Calculated properties

| crystal | space group | functional | remark | ω$_{max}$(Γ) [1/cm] |
|---|---|---|---|---|
| Ga$_2$SrSiN$_4$ | I$\bar{4}$2m | PET-MAD-S 1.6 (machine-learned potential) | without LO-TO splitting | 825 |